[HSE06 hybrid DFT] interstitial C near the interface of SiO2 on the polar faces of 4H-SiC (model 3), 0.6 Å into the amorphous SiO2 from interface 2, the C face, (000-1), of 4H-SiC against SiO2, bonded to 1 C + 1 O at charge +2, bonded to 1 C + 1 H + 1 O + 1 Si at charge -2 (remark: one site in one model; one charge is only metastable; includes a wider rearrangement of the stack; the defect moves or rebonds away from this site; this method missed its lab check): E(0/-2) − EV in terms of the 4H-SiC valence band edge = 3.27 eV, 0/-2 transition level below the CBM of 4H-SiC = -0.13 eV, E(0/-2) − EV, with EV of amorphous SiO2 = 5.89 eV, energy from the 0/-2 transition level up to the amorphous SiO2 CBM = 1.58 eV
[r2SCAN ΔSCF on r2SCAN+rVV10 geometries] hydroxylated wurtzite ZnO(0001), with 5.6 bridging OH per nm², surface O atom (bonded to Zn, and to Si of the adsorbate; accepting an H bond from O; 0.6 Å above the adsorbate-free surface's top heavy atom) beside reacted SiH2Cl2 (split into ClH2Si (on O) and Cl (on Zn)), coverage 0.92 per nm² (remark: its lab check passed, but had no case like this; the slab has an unscreened polarization field; the slab's own field lowers the top's lines by roughly 0.2 eV against the substrate's; other products may be lower): BE(O 1s) relative to E_vac of the surface prior to adsorption (single-line experimental calibration) = 533.96 eV, XPS chemical shift of O 1s from the substrate component = 0.68 eV, initial-state component of the O 1s binding energy shift with respect to the substrate line = -0.28 eV
[PBEsol on HSE06 geometries] amorphous Al2O3 on amorphous InGaZnO4, O vacancy with added N (charge +4; spin moment 1 μB; 1.5 Å into the amorphous Al2O3 from the interface; nearest its centre are N at 0.0 Å, O at 1.3 Å and O at 1.3 Å) in a stack (remark: atoms' shifts narrowly missed their lab check; one small model of the interface; includes a wider rearrangement of the stack; an unsure alignment; atoms move off their sites): initial-state O 1s core-electron binding energy shift (ΔCEBE) induced by the defect on one atom lying 3.1 Å from its centre, the lower in value of 2 classes at that radius = 0.58 eV, initial-state O 1s BE shift due to the defect for the atom with the higher of 2 distinct values 3.1 Å from its center = 1.22 eV, initial-state contribution to the defect-induced O 1s binding-energy shift ΔEB, averaged over 2 atoms 3.2 Å from the defect center (algebraically lower of 2 distinct shifts at that distance) = 0.26 eV, initial-state O 1s BE shift due to the defect for the atom with the higher of 2 distinct values 3.2 Å from its center = 0.70 eV, initial-state shift in the 2p binding energy of one gallium atom caused by the defect centered 3.2 Å away = 0.23 eV, initial-state shift in the 1s binding energy of one oxygen atom caused by the defect centered 3.3 Å away = 0.25 eV
[G0W0@ωB97X-D3(BJ)//ωB97X-D3(BJ)] gaseous MoCpH2, name: (cyclopentadienyl)dihydridomolybdenum (remark: not checked against measurements): EB of occupied level 13 (numbered from the HOMO, degenerate levels grouped) = 18.3 eV, EB of occupied level 14 (numbered from the HOMO, degenerate levels grouped) = 18.7 eV, EB of occupied level 15 (numbered from the HOMO, degenerate levels grouped) = 23.3 eV, EB of occupied level 16 (numbered from the HOMO, degenerate levels grouped) = 27.7 eV
[ωB97X-D3(BJ)] transition state of the gas-phase reaction Ru(cyclo[CHCHCHCHN])(EtCp) + Si(CH3)(OSiH3)3 → Ru(cyclo[CHCHCHCHN])(CH3) + Si(OSiH3)3(cyclo[C(CH2CH3)CHCHCHCH]), singlet path, step 1 of 2; second reactant: a molecular model of a methyl; surface modeled: a low-k organosilicate: d(Si–C) for the bond formed by the reaction = 3.35 Å, MBO(Si–C) for the bond formed during the reaction = 0.00
[transition-state theory on r2SCAN+rVV10] Nb2O5 glass, reaction Nb-O + CH3OH → Nb-OCH3 + H-O of one molecule with one Nb-O bond, at one 1.8 Å bond picked for a low product, with the attacked Nb bonded to 5 O, and the leaving O to 2 Nb at an angle of 142° to the bond (remark: not checked against measurements; a learned potential made the glass; other bonds change too; may be several orders of magnitude too high; the search is unsure in glasses with a metal; the attacked bond doesn't fully break; no tunnelling or back reaction): intrinsic rate constant at 25 °C with the molecule in place at the bond (log10 of the value in s⁻¹) = -0.8, log10 of the reaction rate per bond in s⁻¹ at 25 °C, in equilibrium with the gas at 1 bar = -2.6
[r2SCAN on HSE06 geometries] 4H-SiC [P63mc], C on Si's site next to vanadium (V, which isn't a vacancy) on Si's site, 4H polytype, charge -1, spin 1, on the quasi-cubic site of Si and the quasi-cubic site of Si, about C1 symmetry, nucleus: Si with 4 C at 1.85 to 1.90 Å, 3.03 Å from the atom with the most spin (remark: the isotropic part lacks core polarization): ²⁹Si isotropic hyperfine coupling constant = -19.5 MHz, ²⁹Si dipolar hyperfine coupling T (A∥ = a_iso + 2T) = -0.75 MHz
[PBEsol on r2SCAN geometries] cubic AlNi [Pm-3m], vanadium diffusion by exchange with a vacancy, on Al's site, paired with a vacancy of Al (remark: not checked against measurements; activation energies built on it missed their lab check): migration barrier in all three dimensions = 2.39 eV, highest saddle-point energy for solute jumps, relative to the most stable solute–vacancy pair = 2.39 eV
[r2SCAN meta-GGA] Ru [P63/mmc], Al-Ti pair (Al on Ru's site and Ti on Ru's site), 96-site supercell, 3.77 Å apart, on lattice sites 3.79 Å apart, sharing 4 host neighbours (remark: this method missed its lab check on indium's pairs in Cu and Ag): Eb (positive if bound) = -0.034 eV
[HSE06 hybrid DFT] diamond-cubic Ge [Fd-3m], Al on Ge's site next to N on Ge's site, at the measured lattice, charge -1, spin 1/2, about Cs symmetry, nucleus: Ge with 4 Ge at 2.45 Å, 6.2 Å from the atom with the most spin, mean of 2 alike (remark: this charge is never the stable one): spin-up minus spin-down electron count in the atom's Voronoi cell = 0.021 electrons, s-projected spin magnetization within the atom's PAW sphere = 0.003 electrons, atomic p spin population ρp (PAW sphere) = 0.009 electrons
[HSE06 hybrid DFT] V_O with added N near the a-HfO2/a-InGaZn4O7 interface, 2.7 Å into the amorphous InGaZn4O7 from interface 1 (remark: one site in one model; the defect moves or rebonds away from this site; its depth differs with its charge): net spin polarization N↑ − N↓ in charge state +4 = 1 Bohr magnetons, shortest bond length of the N atom, to O, charge state +4 = 1.309 Å, partial charge of the nitrogen atom from intrinsic atomic orbitals, charge state +4 = 0.13 e, Hirshfeld spin moment of the N atom carrying the most spin, charge state +4 = 0.53 Bohr magnetons
[r2SCAN meta-GGA] SrF2 [Fm-3m], fluorite-type structure, in tension along [100], other stresses relaxed (remark: past the first instability in r2SCAN): true tensile stress at 47.5% strain = 34.9 GPa, true tensile stress at 50% strain = 35.0 GPa, true tensile stress at 52.5% strain = 34.9 GPa, true tensile stress at 55% strain = 34.7 GPa, true tensile stress at 57.5% strain = 34.4 GPa, true tensile stress at 60% strain = 34.0 GPa
[r2SCAN meta-GGA] cubic NSc [Fm-3m], in tension along [100], other stresses relaxed (remark: past the first instability in r2SCAN): true tensile stress at 5% strain = 13.7 GPa, true tensile stress at 7.5% strain = 17.8 GPa, true tensile stress at 10% strain = 20.6 GPa, true tensile stress at 12.5% strain = 22.4 GPa, true tensile stress at 15% strain = 23.5 GPa, true tensile stress at 17.5% strain = 24.0 GPa
[r2SCAN+rVV10] amorphous Y2O3, reaction Y-O + HBr → Y-Br + H-O of one molecule with one Y-O bond, at one 2.28 Å bond picked for a low transition state and for a low product, with the attacked Y bonded to 5 O, and the leaving O to 4 Y at angles of 92°, 92° and 132° to the bond, in the product (remark: a learned potential made the glass; other bonds change too; the molecule falls apart with no barrier; the attacked bond doesn't fully break): separation between the Y under attack and the departing O = 2.47 Å, distance of the molecule's bromine atom from the attacked yttrium atom = 3.20 Å, internuclear distance r from the transferred H to the Br of the attacking molecule = 2.72 Å, separation between the departing oxygen and the hydrogen being transferred = 1.01 Å
[r2SCAN meta-GGA] non-crystalline In–Ga–Zn oxide with [In]:[Ga]:[Zn] = 2:1:3, O atom (bonded to 2 In and 1 Ga; to 3 In and 1 Ga without the defect; 2.25 Å from the defect) at an O vacancy (charge +2; the missing O was bonded to 3 In and 1 Zn; nearest metals Zn at 2.1 Å, In at 2.2 Å, In at 2.4 Å, In at 2.6 Å and In at 3.5 Å) (remark: not checked against measurements; a learned potential made the glass; includes a lasting rearrangement of the glass; without the cell's charged background, about 0.2 eV higher per unit of positive charge; with the core hole its sign may differ): O 1s BE shift (initial state only) vs. mean O BE of the defect-free film = 0.10 eV, change in the atom's initial-state O 1s binding energy on introducing the defect = 0.32 eV
[PBEsol on HSE06 geometries] monoclinic HfO2, tin-titanium pair (SnHf–TiHf), charge -1, spin 1/2, about C1 symmetry, nucleus: O with 1 Hf at 2.01 Å, 1 Sn at 2.02 Å and 1 Ti at 2.06 Å, 2.06 Å from the atom with the most spin: a_iso(¹⁷O) = -3.84 MHz, A_dip(¹⁷O) (A∥ = A_iso + 2A_dip) = -0.25 MHz, ¹⁷O CQ = -2.70 MHz, spin-up minus spin-down electron count in the atom's Voronoi cell = 0.003 electrons